First-principles data

With r2SCAN+rVV10, we obtain for a surface O atom (bonded to Ir, and to W of the adsorbate; 0.8 Å above the adsorbate-free surface's top heavy atom) beside reacted WOCl4 (split into Cl3OW (on Ir and O) and Cl (on Ir)) on Ir(111) surface with a 1/4 ML (2×2) oxygen overlayer in fcc hollow sites (adsorbed at a surface density of 0.98 × 10¹⁴ per cm²) (remark: other products may be lower) a bond length O-Ir of 2.04 Å and a bond length O-W (to the adsorbate) of 1.78 Å.